With r²SCAN, we obtain for Ta2Mn2Mg2O9 [P-3c1] a magnetization M of 0.00 μ_B/atom.
With B3LYP, we obtain for Ca7Zn24PdO32 [P1] (remark: the magnetic order is undecided) a magnetization M of 0.03 μ_B/atom.
Calculations on HgBeSi2P4 [I-4] with r²SCAN yield a magnetization M of 0.00 μ_B/atom.
With optB86b-vdW, we obtain for ZrNI [R-3m] a magnetization M of 0.00 μ_B/atom.
Calculations on Li9AgCd2 [P-3m1] with r2SCAN+rVV10 yield a magnetization M of 0.00 μ_B/atom.
Calculations on Nb8Ti8LuSb7O48 [P1] with r2SCANh yield a magnetization M of 0.00 μ_B/atom.
With r2SCAN+rVV10, we obtain for Pb3Na2I8 [C2/m] a magnetization M of 0.00 μ_B/atom.
Calculations on hexagonal Na3P [P63/mmc] with r2SCAN+rVV10 yield a magnetization M of 0.00 μ_B/atom.
Calculations on V15TaZr8O56 [R3] with r²SCAN yield a magnetization M of 0.00 μ_B/atom.
With r2SCANh, we obtain for PbZn16Ge8Si7N32 [P1] a magnetization M of 0.00 μ_B/atom.
With r2SCAN+rVV10, we obtain for CrCuP2Te6 [C2] (remark: the magnetic order is undecided) a magnetization M of 0.00 μ_B/atom.
With r2SCAN+rVV10, we obtain for ThCr2Si2-type Co2SrP2 (remark: the magnetic order is undecided) a magnetization M of 0.22 μ_B/atom.
Calculations on AlGaAsP [R3m] with r2SCAN+rVV10 yield a magnetization M of 0.00 μ_B/atom.
With r²SCAN, we obtain for Hf3In2N2 [R-3m] a magnetization M of 0.00 μ_B/atom.
With HSE06+D3, we obtain for HfSe2IBr [C2] a magnetization M of 0.00 μ_B/atom.
With r²SCAN, we obtain for Mn6UGe6 [Immm] (remark: the magnetic order is undecided) a magnetization M of 0.90 μ_B/atom.
Calculations on In7AgRb2 [P-4m2] with r²SCAN yield a magnetization M of 0.00 μ_B/atom.
Calculations on TiHf2O6 [Pbcn] with r2SCAN+rVV10 yield a magnetization M of 0.00 μ_B/atom.
Calculations on AgCu8Hg4Si3Te8Se8 [C2] with r2SCAN+rVV10 yield a magnetization M of 0.00 μ_B/atom.
Calculations on RhAl7Y24O48 [P1] with r²SCAN (remark: the magnetic order is undecided) yield a magnetization M of 0.03 μ_B/atom.
Calculations on Li3RuO4 [P2/c] with r²SCAN yield a magnetization M of 0.00 μ_B/atom.
With r²SCAN, we obtain for Pd5Pb2 [P4/mmm] a magnetization M of 0.00 μ_B/atom.
With r²SCAN, we obtain for BeNb4C2 [C2/m] a magnetization M of 0.00 μ_B/atom.
With r²SCAN, we obtain for Ta4C2N [R-3m] a magnetization M of 0.00 μ_B/atom.